| Formula | Symmetry | Method | Remark | Energy of mixing from CaSn3Se4 and CaSn3S4 in the Pm-3m structure [meV/atom] |
|---|---|---|---|---|
| CaSn3Se3S | Pm-3m, cubic | DFT (PBEsol) | doubtful: the cell and its end members may not have kept one structure | 16.05 |